First-principles data

We ran scalar-relativistic r²SCAN on the isolated neutral Rh–Os diatomic system (lowest state found, V(r)/(Z_1Z_2e²/4πε_0r)) (remark: not checked against measurements) and found that its screening function φ(0.4 Å) is 0.0627, its screening function φ(0.45 Å) is 0.0488, its screening function φ(0.5 Å) is 0.0384, its screening function φ(0.6 Å) is 0.0249, its screening function φ(0.7 Å) is 0.0166 and its screening function φ(0.8 Å) is 0.0110.

We ran transition-state theory on rev-vdW-DF2//r²SCAN+rVV10 on bis(ethylcyclopentadienyl)ruthenium adsorbed on a full inhibitor layer of acetic acid (bound by AcOH + NH2* → C2H3O2* + NH3; 4.3 per nm²) on amorphous Si3N4, surface groups: 4.3 NH2/nm² + 4.3 NH/nm² (supercell area 1.16 nm², p_gas = 10 Pa) (remark: not checked against measurements; one patch of a glass that a learned potential made; the slab has a lower form; with estimated vibrations) and found that its log10 of the fractional coverage of physisorbed or chemisorbed intact molecules in equilibrium with the gas at 250 °C, not counting reactions is -8.7.

We ran HISS on Zn on Si's site in α-quartz SiO2 (P3221) (net spin 1 μB at charge -1 and 0 μB at charge -2) and found that its configuration-coordinate difference ΔQ between the q = -1 and q = -2 equilibrium geometries is 3.31 amu^½ Å and its maximum ionic displacement between the -1 and -2 charge states is 0.30 Å.

We ran r²SCAN+rVV10 on Mo(CO)6 adsorbed on a full inhibitor layer of ethanethiol (bound by EtSH → C2H5S* + ½ H2; 5.9 per nm²) on clean Mo(110) (simulation cell cross-section 1.54 nm²) and found that its shortest distance from the molecule's O to an inhibitor's H is 2.58 Å, its h(Mo) of the precursor above the uppermost heavy atom of the unperturbed layer is 3.6 Å and its net Bader charge of the adsorbed molecule is -0.18 e.

When the P–vacancy complex (P(C)–Vac(Si)) in 4H-SiC (P6_3mc, hexagonal) (on the hexagonal site of Si and the quasi-cubic site of C, magnetic moment 0 μB at charge -1 and 1 μB at charge -2, metastable configuration at charge -2) is calculated with HSE06 hybrid DFT (remark: the same atoms are lower as another defect), the configuration-coordinate difference ΔQ between the q = -1 and q = -2 equilibrium geometries is 2.12 amu^½ Å and the maximum ionic displacement between the -1 and -2 charge states is 0.29 Å.

We ran r²SCAN+rVV10 on the reaction aniline → C6H6N* + H* (by C-H scission, on the surface's metal atoms) on bare tetragonal W2N(001), of the β-Mo2N type (simulation cell cross-section 1.46 nm²) (remark: the slab has a lower form) and found that its Bader partial charge on the reacting W atom in the transition-state structure is 1.19 e, its Bader partial charge on the reacting C atom in the transition-state structure is -0.36 e and its Bader partial charge on the reacting H atom in the transition-state structure is -0.20 e.

When Be-alloyed rock-salt MgO containing 4 Be in place of Mg per 16 formula units ((001)-oriented film epitaxially constrained to the TiN lattice, one special quasirandom structure, space group P1) is calculated with DD-PBE0 on r²SCAN+rVV10 geometries (remark: not checked against measurements), the theoretical band gap is 7.7 eV.

We ran PBE0-D3(BJ)//ωB97X-D3(BJ) on the gas-phase dissociative ionization e⁻ + MoMe2 → MoMe⁺ + CH3 + 2 e⁻ (remark: not checked against measurements) and found that its E_th (thermochemical, 0 K) is 9.63 eV.

We ran transition-state theory on RPBE with r²SCAN+rVV10's prefactor on a Ru monomer on W(100) (remark: the same calculation in r2SCAN+rVV10 missed its lab check on barriers) and found that its k_hop per path along the easiest direction (T = 25 °C) is 3.6e-10 s⁻¹, its k_hop per path along the easiest direction (T = 100 °C) is 8.9e-06 s⁻¹, its k_hop per path along the easiest direction (T = 250 °C) is 0.89 s⁻¹ and its k_hop per path along the easiest direction (T = 400 °C) is 530 s⁻¹.

We ran r2SCAN meta-GGA on an O atom (bonded to 4 In; 3.45 Å from the defect) at an O vacancy holding one H (charge +1; as H on metal; the missing O was bonded to 2 In and 2 Zn; nearest metals Zn at 2.0 Å, Zn at 2.0 Å, In at 2.1 Å, Zn at 3.2 Å and Ga at 3.3 Å) in a-InGaZnO4 (cooling rate 270 K/ps) (remark: such values missed their lab check; a learned potential made the glass; includes a lasting rearrangement of the glass) and found that its ¹⁷O quadrupole coupling C_Q (eQV_zz/h) is 2.16 MHz and its EFG asymmetry parameter η is 0.29.

When the reaction [C5H13O2Si]* + Ru(tmm)(CO)3 → [C5H13O2Si]Ru(tmm)(CO)2* + CO (Ru(tmm)(CO)3 = tricarbonyl(trimethylenemethane)ruthenium) at a full inhibitor layer of trimethoxy(propyl)silane (bound by Si(nPr)(OMe)3 + H* → SiC5H13O2* + CH4O; 2.5 per nm²) on amorphous HfO2 surface bearing 6.7 OH groups per nm² (supercell area 1.19 nm², p_gas = 10 Pa) is calculated with transition-state theory on r²SCAN+rVV10 (remark: not checked against measurements; one patch of a glass that a learned potential made; with estimated vibrations), the log10 of net reaction events per site per second at 150 °C, disregarding competing reactions is -16.9, the log10 of net reaction events per site per second at 250 °C, disregarding competing reactions is -13.8 and the log10 of net reaction events per site per second at 350 °C, disregarding competing reactions is -11.6.

We ran r2SCAN meta-GGA on an O atom (bonded to 2 In and 1 Ga at 1.81 to 2.21 Å) in amorphous 2:2:1 indium-gallium-zinc oxide (pristine structure from quench run 6) (remark: such values missed their lab check; a learned potential made the glass) and found that its ¹⁷O quadrupole coupling C_Q (eQV_zz/h) is 5.00 MHz and its EFG asymmetry parameter η is 0.66.

We ran r²SCAN+rVV10 on atomic O adsorbed on hydroxylated β-Ga2O3(010), with 5.8 terminal OH and 5.8 bridging OH per nm² (coverage 0.73 per nm², reacted: O2H (with OH from the surface, on Ga)) (remark: not checked against measurements; other products may be lower) and found that its adsorption energy with surface reaction, referenced to the gas-phase molecule (exothermic negative) is -1.93 eV.

We ran HISS on an O vacancy with added NH near the interface of amorphous Al2O3 on amorphous In3GaZn2O8 (0.4 Å into the amorphous Al2O3 from interface 1) (remark: one site in one model; a lower structure may be missing; not checked against measurements) and found that its NH binding energy E_b (free-radical reference, E_F at the a-In3GaZn2O8 VBM, positive = bound) is -2.72 eV, its energy gained on binding a free NH radical with the Fermi energy at midgap in amorphous In3GaZn2O8 is 0.47 eV and its energy needed to detach the bound NH as a free radical when the Fermi level lies at the conduction band minimum (CBM) of amorphous In3GaZn2O8 is 3.66 eV.

We ran r²SCAN + spin-orbit coupling + Boltzmann transport on tetragonal W5Si3 (remark: the same calculation in r2SCAN missed its lab check; the mean free path is too short for Boltzmann transport to be reliable) and found that its electron mean free path in the a direction at 295 K, as the ρλ product over the electron-phonon resistivity is 2.85 nm, its EMFP at 295 K, ∥ c (ρλ product / phonon-limited resistivity) is 2.52 nm, its a-axis electron mean free path at 295 K (current-weighted average) is 3.17 nm and its c-axis electron mean free path at 295 K (current-weighted average) is 2.85 nm.

When interstitial Co in zinc-blende InP (F-43m) is calculated with HSE06 hybrid DFT (remark: a lower state may be missing; this method missed its lab check on levels), the ZPL (e⁻ capture at q = +2) is 1.09 eV.

We ran ωB97M-V without VV10//ωB97X-D3(BJ) on gaseous Nb(NH2)5 (name: pentaamidoniobium) and found that its μ is 0.21 D.

When Ge–F hydrolysis of [GeF4-F]⁻ (aq, HF-assisted) (associative pathway, 3 additional explicit waters, etchant concentration 1 mol/L) is calculated with r²SCAN-D4/SMD//B3LYP-D4 (remark: this method missed its lab check; the change with temperature is unreliable), the per-bond log10 TST rate (rate in s⁻¹) for 1 M etchant at T = 80 °C is 4.2.

We ran DD-PBE0 on an intact O2 molecule in the interstitial space of amorphous In–Ga–Zn oxide (In/Ga/Zn = 4/2/3) (site bordering a void, geometry at charge 0: spin-triplet O2, one O without metal bonds, the other with d(O–In) = 2.59 Å) (remark: a learned potential made the glass; not checked against measurements, and a related check on crystals missed; one site in one model) and found that its (2-/0) level's depth below the conduction band minimum is 0.95 eV.

When a threefold-coordinated Si atom (C_3≡Si•) near the interface of SiO2 on polar 4H-SiC faces (0.8 Å into the 4H-SiC from interface 1, the Si face, (0001), of 4H-SiC against SiO2, total charge 0, reaction: Si-H + HF → Si-F + H2) is calculated with HSE06 hybrid DFT (remark: one path at one site in one model; not checked against measurements), the initial-state energy relative to the isolated neutral passivated site and gas-phase HF is -0.21 eV, the TS energy vs. isolated neutral passivated site + HF(g) is 1.32 eV, the final-state energy relative to the isolated neutral passivated site and gas-phase HF is -0.69 eV and the reaction energy from isolated reactants to isolated products is -0.83 eV.

We ran DFT (PBEsol) on P2 Ru2 Y1 (I4/mmm, tetragonal) (cell and coordinates from the r²SCAN meta-GGA) and found that its ρ₀λ product along a (constant mean free path approximation) is 19.5 ×10⁻¹⁶ Ω m², its ρλ along the c axis at constant λ is 11.4 ×10⁻¹⁶ Ω m² and its resistivity scaling figure of merit ρλ (constant-λ approximation, from orientation-averaged σ) is 15.8 ×10⁻¹⁶ Ω m².

When Sc-substituted polar orthorhombic Hf0.5Zr0.5O2 with Sc on 12.5% of cation sites and 3.12% of the O sites vacant to compensate it ((111) film, 0% biaxial strain, one Hf14Zr14Sc4O62 SQS) is calculated with r²SCAN+rVV10 (remark: not checked against measurements), the cell parameter a is 5.214 Å, the lattice parameter b is 5.048 Å and the lattice constant c is 5.089 Å.

We ran r²SCAN-D4//ωB97X-D3(BJ) on the gas-phase dissociative ionization e⁻ + GeMe2(iPr) → GeMe(iPr) + CH3⁺ + 2 e⁻ (remark: not checked against measurements) and found that its E_th (thermochemical, 0 K) is 12.25 eV.

We ran rev-vdW-DF2 on Te-site Cl in free-standing 2H-WTe2 single layer and found that its equilibrium charge state at midgap is 1 e.

We ran B2GP-PLYP-D3(BJ)//ωB97X-D3(BJ) on the gas-phase dissociative ionization e⁻ + SH(NEtMe) → S(NEtMe) + H⁺ + 2 e⁻ (remark: not checked against measurements) and found that its E_th (thermochemical, 0 K) is 16.37 eV.

When one Pt atom on free-standing monolayer 1T-PtSe2 with one Pt vacancy is calculated with rev-vdW-DF2 on r²SCAN+rVV10 geometries (remark: the same calculation in r2SCAN+rVV10 missed its lab check; a much deeper state that heals the lattice may be missing; a lower state that displaces an atom of the sheet isn't counted), the adsorption energy at the most stable site, relative to the isolated atom (positive = bound) is 5.61 eV and the energy relative to an adatom on the pristine sheet at its deepest site is -2.10 eV.

When Pb substituting for Si at the I3-type (T2) stacking fault on the (0001) plane of Si (P6_3/mmc, hexagonal) (q = 0) is calculated with r²SCAN (VASP), the ΔV_rel at a site remote from the fault plane is 13.6 Å3.

We ran a mean-field microkinetic model on rev-vdW-DF2 (worse than guessing on published processes) on thermal ALD of RuSi on Ru/Si-terminated CsCl-type RuSi(110) from Ru(dmbd)(CO)3, then SiHCl3, then H2 (doses: 10 Pa for 2 s then 100 Pa for 10 s then 100 Pa for 10 s, with 5 s purges, dmbd: 2,3-dimethylbutadiene) (remark: this model missed its lab check; growth from the precursor alone may be false; the model has no sink for the precursor's carbon, so any that stays limits growth; some by-products' volatility is assumed; no growth of RuSi, with solid C favoured; that may be false, as this functional puts deposition too far uphill; the amount may depend on the film's assumed reach) and found that its net areal density of Ru atoms added per cycle at 300 °C is 0.043 atoms/nm² and its net areal density of Si atoms added per cycle at 300 °C is 0.064 atoms/nm².

When Ti on the Hf sublattice at the 180° domain boundary on (010) in polar orthorhombic HfO2 (Pca2_1, No. 29) (unflipped tetragonal distortion, zero polar-layer shift across the wall, q = 0, defect at x = 0, y = 0, z = 0 of the nonpolar parent cell, areal density 1/(53 Å²) on the wall, wall migration with oxygen remaining in the same tetrahedral hole) is calculated with LDA on r²SCAN+rVV10 geometries (remark: not checked against measurements), the barrier to the wall stepping through the defect in the more favourable direction is 0.228 eV, the activation energy for the domain wall to step through the defect (harder direction) is 0.269 eV, the E_a for domain-wall motion past the defect (overall, easy direction) is 0.376 eV, the E_a for domain-wall motion past the defect (overall, hard direction) is 0.378 eV and the ΔE‡ for motion of the undefected domain wall, same area of wall is 0.191 eV.

We ran transition-state theory on r²SCAN+rVV10 on the reaction MoCl5 → MoCl4* + Cl* at a full inhibitor layer of iodoethane (bound by EtI + H* → C2H5* + HI; 4.5 per nm²), less one molecule per cell, on amorphous Al2O3 surface bearing 7.2 OH groups per nm² (supercell area 1.11 nm², p_gas = 10 Pa) (remark: not checked against measurements; a higher saddle may lie on the way; an unconfirmed saddle; one patch of a glass that a learned potential made; the slab has a lower form; with estimated vibrations) and found that its Arrhenius activation energy referenced to the adsorbed state at 400 °C is 0.40 eV, its log10 of the prefactor of the reaction from the adsorbed state in s⁻¹ at 400 °C is 12.0, its base-10 logarithm of the unimolecular rate constant from the adsorbed state in s⁻¹ at 400 °C is 9.1 and its base-10 logarithm of the per-site forward rate in s⁻¹ at 400 °C, assuming no reverse reaction is 0.9.

We ran r²SCAN+rVV10 on O2 adsorbed on the bare (111) facet of Rh (molecular adsorption, coverage 1.01 nm⁻²) and found that its slab deformation energy is 0.13 eV, its E(adsorbate in adsorbed geometry) − E(relaxed free adsorbate) is 1.08 eV, its interaction energy of the strained adsorbate and surface in the distortion/interaction analysis is -2.90 eV, its change in nonlocal dispersion energy on adsorption is -0.19 eV, its change in zero-point energy upon adsorption is 0.04 eV and its highest harmonic wavenumber of the adsorbate is 744 1/cm.

When (Ca, H) co-doped anatase TiO2 (1 Ca_Ti + 2 H_i in 16 f.u.) (most stable ordering identified (C2), optimized at zero stress, undistorted anatase axes labeled so that a ≤ b, single-domain state at 0 K and fixed strain) is calculated with DFT-LDA (remark: the same calculation in r2SCAN+rVV10 missed its lab check), the differential permittivity along b averaged over fields from −1 to +1 MV/cm is 43.3, the P(1 MV/cm) − P(0) along b is 3.75 μC cm⁻² and the stored energy density at 1 MV/cm along the b axis is 1.87 J/cm³.